{"compound": "*RuF5 + *AlCl3 → *AlCl3F + *RuF4 on the mixed Al/Ru-terminated RuAl(110) surface", "method": "harmonic transition-state theory on r²SCAN+rVV10//rev-vdW-DF2", "remark": "the same calculation in rev-vdW-DF2 missed its lab check on barriers; the path may rise further; only an estimate, as no saddle converged; the slab's lower magnetic state isn't used; further bonds break past the saddle", "200 °C forward rate constant per site at unit coverages, log10(k/s⁻¹)": 13.0, "300 °C forward rate constant per site at unit coverages, log10(k/s⁻¹)": 13.0, "400 °C forward rate constant per site at unit coverages, log10(k/s⁻¹)": 12.9}
{"compound": "reaction Rh(C2H4)2(acac)* → Rh(C2H4)(acac)* + C2H4* on Rh(111) precovered with 15.9 Zn per nm²", "system": "1.57 nm² cell, acac: acetylacetonate", "method": "harmonic transition-state theory on r²SCAN+rVV10//rev-vdW-DF2", "remark": "the same calculation in rev-vdW-DF2 missed its lab check on clean surfaces' barriers; the slab's lower magnetic state isn't used; may be too fast, as any rise to the separated fragments isn't counted", "log₁₀ of the forward rate constant kf (s⁻¹) at 200 °C": 8.4, "log₁₀ of the forward rate constant kf (s⁻¹) at 300 °C": 9.4, "log₁₀ of the forward rate constant kf (s⁻¹) at 400 °C": 10.2, "log10 of the reactive sticking probability at 300 °C": -0.4}
{"compound": "the reaction CH3OH* → CH3* + OH* on Ru(0001) precovered with 2.5 acac per nm²", "system": "1.59 nm² cell, acac: acetylacetonate", "method": "harmonic transition-state theory on optB88-vdW//rev-vdW-DF2", "remark": "the same calculation in rev-vdW-DF2 missed its lab check on clean surfaces' barriers; the barrier may be too high, as the path starts above the reactants' lowest state; the barrier may be too low, as DFT didn't follow the whole path", "log₁₀ of the forward rate constant kf (s⁻¹) at 200 °C": -0.8, "log₁₀ of the forward rate constant kf (s⁻¹) at 300 °C": 1.8, "log₁₀ of the forward rate constant kf (s⁻¹) at 400 °C": 3.7, "base-10 logarithm of the per-site reverse rate constant in s⁻¹ at 300 °C and unit coverages": -6.9, "log10 of the unblocked reaction probability per gas-surface encounter at 300 °C (no blocking by the layer)": -7.9}
{"compound": "decomposition of surface-bound IrH(PF3)4 to surface-bound Ir(PF3)4 and H on Ir(111) with 5.6 coadsorbed CO per nm²", "system": "1.61 nm² cell", "method": "harmonic transition-state theory on r²SCAN+rVV10//rev-vdW-DF2", "remark": "the same calculation in rev-vdW-DF2 missed its lab check on clean surfaces' barriers; an adsorbed state may be short-lived; the barrier may be too high, as the path starts above the reactants' lowest state; may be too fast, as any rise to the separated fragments isn't counted", "log₁₀ of the forward rate constant kf (s⁻¹) at 200 °C": 4.4, "log₁₀ of the forward rate constant kf (s⁻¹) at 300 °C": 5.8, "log₁₀ of the forward rate constant kf (s⁻¹) at 400 °C": 6.8}
{"compound": "decomposition of surface-bound (CH3)3CNH2 to surface-bound CH3C(CH2)(CH3)NH2 and H on Mo(110) with 2.9 coadsorbed (CH3)3CN per nm²", "system": "1.75 nm² cell", "method": "harmonic transition-state theory on optB88-vdW//rev-vdW-DF2", "remark": "the same calculation in rev-vdW-DF2 missed its lab check on clean surfaces' barriers; may be too fast, as any rise to the separated fragments isn't counted", "log₁₀ of the forward rate constant kf (s⁻¹) at 200 °C": 4.3, "log₁₀ of the forward rate constant kf (s⁻¹) at 300 °C": 5.7, "log₁₀ of the forward rate constant kf (s⁻¹) at 400 °C": 6.7, "log10 of the unblocked reaction probability per gas-surface encounter at 300 °C (no blocking by the layer)": -7.8}
{"compound": "CH3CH(CH3)NCHCHNC(CH2)CH3* → CH3CH(CH3)NCH* + CH3C(CH2)NCH* on the Ni/Si-terminated NiSi(010) surface (b < a < c)", "method": "harmonic transition-state theory on optB88-vdW//rev-vdW-DF2", "remark": "the same calculation in rev-vdW-DF2 missed its lab check on barriers; the saddle has no imaginary mode on a rigid slab", "log₁₀ of the forward rate constant kf (s⁻¹) at 200 °C": -0.6, "log₁₀ of the forward rate constant kf (s⁻¹) at 300 °C": 1.8, "log₁₀ of the forward rate constant kf (s⁻¹) at 400 °C": 3.5, "base-10 logarithm of the per-site reverse rate constant in s⁻¹ at 300 °C and unit coverages": 0.2, "log10 of the reactive sticking probability at 300 °C": 0.0}
{"compound": "HfH(NH2)Cl* → HfH(NH2)* + Cl* on Hf/N-terminated HfN(100)", "method": "harmonic transition-state theory on optB88-vdW//rev-vdW-DF2", "remark": "the same calculation in rev-vdW-DF2 missed its lab check on barriers", "log₁₀ of the forward rate constant kf (s⁻¹) at 200 °C": 5.3, "log₁₀ of the forward rate constant kf (s⁻¹) at 300 °C": 6.6, "log₁₀ of the forward rate constant kf (s⁻¹) at 400 °C": 7.5, "base-10 logarithm of the per-site reverse rate constant in s⁻¹ at 300 °C and unit coverages": 9.0}
{"compound": "reaction Si2Cl6* → SiCl2SiCl3* + Cl* on Ni-terminated δ-Ni2Si(100) (axes b < a < c) precovered with 3.8 Cl per nm²", "system": "1.05 nm² cell", "method": "harmonic transition-state theory on optB88-vdW//rev-vdW-DF2", "remark": "the same calculation in rev-vdW-DF2 missed its lab check on clean surfaces' barriers; the layer rearranges into a higher form than its reference, and a lower one may exist; DFT didn't follow the whole path; may be too fast, as any rise to the separated fragments isn't counted", "log₁₀ of the forward rate constant kf (s⁻¹) at 200 °C": 5.6, "log₁₀ of the forward rate constant kf (s⁻¹) at 300 °C": 6.7, "log₁₀ of the forward rate constant kf (s⁻¹) at 400 °C": 7.5}
{"compound": "hydrogen transfer to the surface (SiH4* → SiH3* + H*) on tetragonal WSi2(112) with Si termination and an initial Si adatom density of 14.5 nm⁻²", "system": "1.24 nm² cell", "method": "harmonic transition-state theory on r²SCAN+rVV10//rev-vdW-DF2", "remark": "the same calculation in rev-vdW-DF2 missed its lab check on clean surfaces' barriers; the surface itself rearranges; the layer rearranges into a lower form than its reference; an adsorbed state may be short-lived; the search may have missed a lower arrangement of the layer", "log₁₀ of the forward rate constant kf (s⁻¹) at 200 °C": 6.9, "log₁₀ of the forward rate constant kf (s⁻¹) at 300 °C": 7.6, "log₁₀ of the forward rate constant kf (s⁻¹) at 400 °C": 8.1}
{"compound": "MoOCl4* → MoOCl3* + Cl* on H-precovered, Si-terminated tetragonal MoSi2(112) (7.3 H/nm²)", "system": "1.24 nm² cell", "method": "harmonic transition-state theory on rev-vdW-DF2", "remark": "this method missed its lab check on clean surfaces' barriers; the layer rearranges into a higher form than its reference, and a lower one may exist; the saddle has no imaginary mode on a rigid slab; the surface itself rearranges; may be too fast, as any rise to the separated fragments isn't counted", "log₁₀ of the forward rate constant kf (s⁻¹) at 200 °C": 9.4, "log₁₀ of the forward rate constant kf (s⁻¹) at 300 °C": 10.0, "log₁₀ of the forward rate constant kf (s⁻¹) at 400 °C": 10.4}
{"compound": "AlClI3* → AlI3* + Cl* step on a η2-CuAl(001) slab with Al/Cu termination, Miller indices referred to axes b < c < a", "method": "harmonic transition-state theory on RPBE//rev-vdW-DF2", "log₁₀ of the forward rate constant kf (s⁻¹) at 200 °C": 12.5, "log₁₀ of the forward rate constant kf (s⁻¹) at 300 °C": 12.5, "log₁₀ of the forward rate constant kf (s⁻¹) at 400 °C": 12.5, "base-10 logarithm of the per-site reverse rate constant in s⁻¹ at 300 °C and unit coverages": 9.5}
{"compound": "reaction Al(acac)(CH3)* → Al(CH3)* + acac* on Al/Cu-terminated θ-CuAl2(101)", "system": "acac: acetylacetonate", "method": "harmonic transition-state theory on rev-vdW-DF2", "remark": "this method missed its lab check on barriers; a much lower path may exist; DFT didn't follow the whole path", "log₁₀ of the forward rate constant kf (s⁻¹) at 200 °C": -0.1, "log₁₀ of the forward rate constant kf (s⁻¹) at 300 °C": 2.6, "log₁₀ of the forward rate constant kf (s⁻¹) at 400 °C": 4.4, "base-10 logarithm of the per-site reverse rate constant in s⁻¹ at 300 °C and unit coverages": 6.8}
{"compound": "Co(CH2CHCH2)* → Co(CH2CHCH)* + H* on Co/Si-terminated CoSi2(110)", "method": "harmonic transition-state theory on RPBE//rev-vdW-DF2", "remark": "the surface itself rearranges", "log₁₀ of the forward rate constant kf (s⁻¹) at 200 °C": 5.5, "log₁₀ of the forward rate constant kf (s⁻¹) at 300 °C": 6.8, "log₁₀ of the forward rate constant kf (s⁻¹) at 400 °C": 7.7, "base-10 logarithm of the per-site reverse rate constant in s⁻¹ at 300 °C and unit coverages": 8.8}
{"compound": "reaction HfCpCl3* + SiI3* → HfCpCl2* + SiClI3* on Si-terminated HfSi(210) (axes b < c < a)", "method": "harmonic transition-state theory on RPBE//rev-vdW-DF2", "remark": "an adsorbate has partly split; the barrier may be too low, as DFT didn't follow the whole path", "200 °C forward rate constant per site at unit coverages, log10(k/s⁻¹)": -1.3, "300 °C forward rate constant per site at unit coverages, log10(k/s⁻¹)": 1.3, "400 °C forward rate constant per site at unit coverages, log10(k/s⁻¹)": 3.1}